According to HSE06, oxygen interstitial (O_i) in a-InGaZnO$_{4}$ quenched at a rate of 270 K/ps (at a site where it rests at charge 0 as a peroxide ion, with O bonded to In at 2.16 Å, In at 2.19 Å, Zn at 2.37 Å, and O bonded to Zn at 1.96 Å, Zn at 2.06 Å, Fermi level at the conduction band minimum, against ½O2) (remark: a learned potential made the glass; not checked against measurements, and a related check on crystals missed; a single hole may be bound too weakly; one site in one model; a lower form of another sort isn't counted) has a ΔE$_{f}$ (charge -1) of 0.34 eV.
According to r²SCAN, an O atom (bonded to 2 In and 2 Zn; 2.28 Å from the defect) at an O vacancy (charge +2; the missing O was bonded to 1 In, 1 Ga and 2 Zn; nearest metals Zn at 2.0 Å, Zn at 2.3 Å, In at 2.6 Å, Ga at 2.9 Å and Ga at 3.2 Å) in amorphous InGaZnO_x (In/Ga/Zn molar ratio 5/1/3) (remark: such values missed their lab check; a learned potential made the glass; includes a lasting rearrangement of the glass) has a NQCC C_Q for ¹⁷O of -1.56 MHz and a quadrupolar asymmetry parameter η$_{Q}$ of 0.25.
At the HSE06-D3//r2SCAN+rVV10 level, Ru(EtCp)2 adsorbed on diamond(100)-(2×1), with one H on each dimer atom (undissociated, 0.99 molecules/nm²) (remark: not checked against measurements) shows an adsorption energy (negative if bound) of -0.81 eV.
At the HSE06 level, tetragonal (P42/nmc) ZrO2 with Gd on 6.25% of the cation sites, Ga on 6.25% of the cation sites and compensating vacancies on 3.12% of the O sites (stress-free, one quasi-random Zr28Gd2Ga2O62 cell) (remark: not checked against measurements) shows a shortest axis of the pseudocubic unit cell of 5.090 Å, a second-longest pseudocubic lattice parameter of 5.131 Å and a longest pseudocubic lattice parameter of 5.132 Å.
At the a collision-limit estimate on PBE0-D3(BJ) level, the gas-phase reaction Ni(CO)3(thf) → Ni(CO)3 + THF (thf: tetrahydrofuran) (remark: not checked against measurements; at the collision or kT/h limit) shows a log10 of the upper-bound first-order rate constant (s⁻¹) in the high-pressure limit at 200 °C of 13.0, a log10 of the upper-bound first-order rate constant (s⁻¹) in the high-pressure limit at 300 °C of 13.1 and a log10 of the upper-bound first-order rate constant (s⁻¹) in the high-pressure limit at 400 °C of 13.1.
According to r2SCAN + defect scattering theory, N substituting for Rh in an off-center position in Rh$_{2}$Si in Pnma, orthorhombic (4c Rh position, closest atom Si at 2.39 Å) (remark: not checked against measurements) has a direction-averaged residual resistivity per atomic percent in the dilute limit of 57.7 μΩ cm per at.%, a specific residual resistivity along the a axis (dilute limit) of 66.6 μΩ cm per at.%, a specific residual resistivity along the b axis (dilute limit) of 62.8 μΩ cm per at.% and a dilute-limit defect resistivity per at.% for current along c of 43.8 μΩ cm per at.%.
At the r2SCAN+rVV10 level, a surface Si atom (bonded to H and 2 Si, and to N of the adsorbate; 0.1 Å above the adsorbate-free surface's top heavy atom) beside reacted Co(CO)3(NO) (inserted into a surface Si-Si bond) on H-terminated Si(100)-(2×1) (one H per dimer atom) (coverage 0.85 × 10¹⁴ cm⁻²) (remark: other products may be lower) shows a Si-H bond distance of 1.49 Å, a shortest Si–Si bond length of 2.34 Å, a max. Si-Si bond distance of 2.36 Å and a length of the Si-N bond to the adsorbed species of 1.78 Å.
According to LAK on r2SCAN geometries, Si (Fd-3m) with Tl on 3.12% of the Si sites (1.5×10²¹ cm⁻³) (periodic array of neutral dopants, at the undoped r2SCAN lattice, no spin-orbit coupling) (remark: not checked against measurements) has a ΔE$_{V}$ on doping (host-core aligned) of 0.407 eV, a Bloch spectral weight of the VB edge of 74 %, a percentage contribution of thallium to the valence band maximum (VBM) of 14 %, a doping-induced conduction band edge shift (aligned at the host cores) of 0.102 eV, a spectral weight retained by the conduction band edge of 95 % and an atom-projected weight of Tl at the conduction band edge E$_{C}$ of 3.9 %.
According to PBE0-D3(BJ)//ωB97X-D3(BJ), the gas-phase ion-pair formation e⁻ + GaMeI2 → GaI2⁻ + CH3⁺ + e⁻ (remark: not checked against measurements) has a 0 K thermochemical threshold energy of 9.79 eV.
According to ωB97X-D3(BJ), the gas-phase protolysis Ni(CH2CHCH2)Cp + CH3OH → Ni(CH3O)Cp + CH3CHCH2 has a ΔS‡ for the triplet channel referenced to the isolated reactants (T = 298 K, p = 1 bar) of -132.9 J/(mol K) and a zero-point correction to the triplet barrier height measured from the separated reactants of -12.7 kJ/mol.
At the HSE06 on r2SCAN geometries (VASP) level, Te on As's site at the coherent twin boundary on (111) in BAs in F-43m (a rotation twin, charge +1) (remark: not checked against measurements; uncertain by about 0.005 eV from the potential step across the fault) shows a dopant segregation energy at the site closest to the fault plane, taken from the side of the polar fault with the lower dopant energy, negative values meaning segregation is favored of -0.024 eV.
According to r²SCAN, Ga-doped 3C-SiC (F-43m) with 3.7% of the C sites substituted (1.8×10²¹ cm⁻³) (regularly spaced neutral dopants, constrained to the pristine r2SCAN cell, no SO coupling) (remark: not checked against measurements) has a doping-induced conduction band edge shift (aligned at the host cores) of 0.047 eV, a spectral weight retained by the conduction band edge of 95 %, an atom-projected weight of Ga at the conduction band edge E$_{C}$ of 4.2 % and a spin splitting at the bottom of the conduction band (E$_{minority}$ − E$_{majority}$) of 0.015 eV.
According to one-shot HSE06 on r2SCAN+rVV10 orbitals and geometries, a free-standing (001) film of 6 cation layers cut from anatase (I41/amd) TiO2 (at -2% biaxial strain, bare) (remark: not checked against measurements; one-shot gaps come out too wide in this compound; the k-mesh can miss a band edge) has an electron affinity (EA) based on the bulk conduction band edge, averaged over the top and bottom surfaces of 3.82 eV.
According to DD-r2SCAN, a vacant In site in bixbyite indium sesquioxide (In sublattice position coordinated by 6 O atoms, mean separation 2.19 Å, total spin magnetization 1 μB (charge state 0), 0 μB (charge state -1)) (remark: one charge is never the lowest (negative U); such values missed their lab check) has a lattice relaxation energy in charge state 0, starting from the relaxed structure of charge state -1 of 1.50 eV, a mean number of phonons emitted (Huang–Rhys factor) on relaxing in charge state 0 from the charge -1 geometry of 43, an effective mode energy in charge state 0, one-dimensional 0/-1 configuration coordinate of 32 meV, a lattice relaxation energy in charge state -1, starting from the relaxed structure of charge state 0 of 1.55 eV, a mean number of phonons emitted (Huang–Rhys factor) on relaxing in charge state -1 from the charge 0 geometry of 46 and an effective mode energy in charge state -1, one-dimensional 0/-1 configuration coordinate of 31 meV.
According to CCSD(T)//ωB97X-D3(BJ), the gas-phase bond fission of SiH$_{2}$FBr yielding SiH$_{2}$F + Br (remark: not checked against measurements) has a 0 K bond dissociation energy of 4.11 eV.
According to r2SCAN+rVV10, the reaction O-H* + Ru(EtCp)2 → O-Ru(EtCp)* + EtCpH (Ru(EtCp)2 = bis(ethylcyclopentadienyl)ruthenium) at a full inhibitor layer of butylphosphonic acid (bound by BuPO3H2 + OH* → PC4H10O3* + H2O; 5.4 per nm²), less one molecule per cell, on amorphous Al2O3 with 7.2 OH per nm² (1.11 nm² cell) (remark: not checked against measurements; a structure isn't fully relaxed; from a constrained structure, not a true saddle; one patch of a glass that a learned potential made; the reference layer relaxed to a lower form; the slab has a lower form) has a ΔE‡ relative to the separated reactants of 5.26 eV, an activation barrier relative to the adsorbed state of 6.11 eV and a change in transition-state energy on inhibition, inhibited minus uninhibited, most favourable site on each surface of 4.39 eV.
At the ωB97M-V//ωB97X-D3(BJ) level, the splitting of a free, rearranged TaF$_{5}$(OH$_{2}$)⁺ ion into neutral TaF$_{4}$(OH$_{2}$) and a singly charged fluorine cation (remark: not checked against measurements) shows a fragmentation energy at 0 K of 11.77 eV.
At the PBE0-D3(BJ) level, the gas-phase reaction Ta(vinyl)Cl4 → TaCl4 + vinyl shows a Ta-L bond length in the reactant (L = leaving ligand, bound through C) of 2.118 Å, a total Wiberg-Mayer bond order to the leaving ligand of 0.93, a relaxed force constant (1/compliance constant) of the scissile bond of 222 N/m, a sum of Bader atomic charges over the leaving ligand in the reactant of -0.36 e and a non-ZPE-corrected dissociation energy to fragments in their unrelaxed geometries of 359 kJ/mol.
According to r2SCAN with semicore states, an O atom (bonded to 2 In and 2 Zn at 1.90 to 2.24 Å) in amorphous InGaZnO_x (In/Ga/Zn molar ratio 3/1/2) (quenched sample no. 2, free of defects) (remark: such values missed their lab check; a learned potential made the glass) has a NQCC C_Q for ¹⁷O of -1.84 MHz.
According to r2SCAN+rVV10, aminated monoclinic HfO2(001), with 3.8 bridging NH2 and 3.8 bridging OH per nm², after replacing 1.9 NH2 per nm² by Br (lateral cell area of 1.05 nm²) (remark: a rebuilt layer, which a real surface needn't reach; the starting surface has a lower form) has a mean QTAIM (Bader) atomic charge of added Br bonded to 1 Hf of -0.69 e and a d_Br-Hf (avg.), added Br bound to 1 Hf of 2.646 Å.
According to LAK on r2SCAN geometries, an O atom (bonded to 1 In and 3 Zn; 3.67 Å from the defect) at interstitial H (charge +1; as a hydroxyl; nearest metals Zn at 2.5 Å, Zn at 2.6 Å, In at 2.6 Å, In at 2.6 Å and In at 2.8 Å) in amorphous InGaZnO_x (In/Ga/Zn molar ratio 5/1/6) (remark: such values missed their lab check; a learned potential made the glass) has a NQCC C_Q for ¹⁷O of -3.55 MHz.
According to r2SCAN+rVV10, HNEtMe adsorbed on bare Ir(111) (undissociated, 0.98 molecules/nm²) (remark: this method missed its lab check) has an adsorption energy (negative if bound) of -1.75 eV.
At the r²SCAN level, a (111) twin in NiSi (MnP prototype) shows a distance from the center of the largest interstitial hole to the nearest nucleus of 2.15 Å.
At the optB88-vdW//rev-vdW-DF2 level, an adlayer of atomic I on Si/Ti-terminated C54-TiSi2(131) (axes a < b < c) (1.11 nm² cell) (remark: not checked against measurements) shows a ΔE$_{f}$ per adsorbate at 0.9 nm^-2 vs. I2(g), mean of -2.14 eV, a ΔE$_{f}$ per adsorbate at 1.8 nm^-2 vs. I2(g), mean of -2.13 eV, a ΔE$_{f}$ per adsorbate at 2.7 nm^-2 vs. I2(g), mean of -2.12 eV, a ΔE$_{f}$ per adsorbate at 3.6 nm^-2 vs. I2(g), mean of -2.04 eV, a ΔE$_{f}$ per adsorbate at 4.5 nm^-2 vs. I2(g), mean of -2.00 eV and a ΔE$_{f}$ per adsorbate at 5.4 nm^-2 vs. I2(g), mean of -1.97 eV.
According to r2SCAN-D4//ωB97X-D3(BJ), the gas-phase ion-pair formation e⁻ + AlCl2(OtBu) → AlCl(OtBu)⁺ (rearranged) + Cl⁻ + e⁻ (remark: not checked against measurements) has a 0 K thermochemical threshold energy of 8.38 eV.
According to RPBE//rev-vdW-DF2, formation of TiI* and HI* from TiI$_{2}$* and H* on Al-terminated γ-TiAl(110) (remark: may include the slab's own magnetism; only an estimate, as no saddle converged) has an activation energy E$_{a}$ (reference: reactants adsorbed separately) of 2.22 eV.
At the r2SCAN with HSE06 band edges level, Er on Zr's site in ZrO2 in Pca21 (remark: this method missed its lab check) shows a most positive stable charge of 1 e and a minimum stable charge state of -1 e.
At the B2GP-PLYP-D3(BJ)//ωB97X-D3(BJ) level, the gas-phase dissociation InMe(OEt) → InMe + OEt (remark: not checked against measurements; a structure keeps a stray imaginary mode) shows a 0 K bond dissociation energy of 1.84 eV.
According to r2SCAN+rVV10, the band of the antisymmetric C-H stretch of CH3 bonded to Si (4 modes per cell) at the reacting site after the step N-H* + SiMe3(NMe2) → N-SiMe2(NMe2)* + CH4 on β-Si$_{3}$N$_{4}$(0001) with NH$_{2}$ and NH coverages of 6.0 and 6.0 nm⁻² (lateral cell size 1.5 nm²) (remark: such values missed their lab check in r2SCAN+rVV10; the product may have lower forms) has an intensity-weighted band center in the harmonic approximation of 3088 cm⁻¹, an anharmonic wavenumber estimated from a Morse potential of 2960 cm⁻¹ and a harmonic frequency with H replaced by D of 2284 cm⁻¹.
According to scalar-relativistic r2SCAN, an isolated neutral Lu–Tl atom pair (lowest-energy electronic state found) has an E$_{HOMO}$ at R = 1 Å of -4.06 eV, an E$_{HOMO}$ at R = 1.1 Å of -4.12 eV, an E$_{HOMO}$ at R = 1.2 Å of -4.18 eV, an E$_{HOMO}$ at R = 1.3 Å of -3.97 eV, an E$_{HOMO}$ at R = 1.4 Å of -3.70 eV and an E$_{HOMO}$ at R = 1.5 Å of -3.43 eV.
At the HSE06-D3(BJ)//r2SCAN+rVV10 level, the etch step (*O)SiF3 + CF4(g) → *OCF3 + SiF4(g) (CF4 breaking the last Si-O back bond; once the site has reacted with 2 HF) on hydroxylated α-cristobalite SiO$_{2}$(101) (4.9 OH/nm², single silanols) (periodic slab with a lateral area of 1.63 nm²) shows an E$_{LUMO}$ − E$_{vac}$ of the slab (after the step, any gaseous product desorbed) of -1.33 eV.
At the r²SCAN level, GaAs (F-43m) at 6.25% C occupancy of the As site (1.4×10²¹ C atoms per cm³) (regularly spaced neutral dopants, constrained to the pristine r2SCAN cell, no SO coupling) (remark: not checked against measurements) shows a number of mobile holes per impurity atom of 1.